DFT results

[transition-state theory on rev-vdW-DF2 on r2SCAN+rVV10 geometries] single CH4 molecule on suspended single-layer h-BN containing a one-ring, six-atom vacancy with 6 singly H-terminated edge atoms (remark: not checked against measurements; rough, by a factor of ten or more; no tunnelling): log₁₀ of the per-pore translocation rate in s⁻¹ from gas at 25 °C and 1 bar = -28.2, log₁₀ of the per-pore translocation rate in s⁻¹ from gas at 400 °C and 1 bar = -9.7
[transition-state theory on r2SCAN+rVV10] one molecule of N2 on freestanding holey graphene with one carbon hexagon removed and the 6 C atoms bordering the hole exchanged for N (remark: not checked against measurements; rough, by a factor of ten or more; no tunnelling): log₁₀ of the per-pore translocation rate in s⁻¹ from gas at 25 °C and 1 bar = -0.7, log10 of the pre-exponential factor in s⁻¹ for permeation per pore from the gas at 1 bar and 25 °C = 4.5, log₁₀ of the per-pore translocation rate in s⁻¹ from gas at 400 °C and 1 bar = 2.8, log10 of the pre-exponential factor in s⁻¹ for permeation per pore from the gas at 1 bar and 400 °C = 5.1